First-principles data

Crystal	Space group	Functional	Calculated band gap [eV]
cubic Cs₂F₆FeNa	Fm3̄m	r²SCAN	2.87
orthorhombic Rb₂S₂	Immm	HSE06	2.76
Rb2LiLaBr6	Fm-3m	r²SCAN	4.40
monoclinic Hg₂Se	C2/c	HSE06	0.00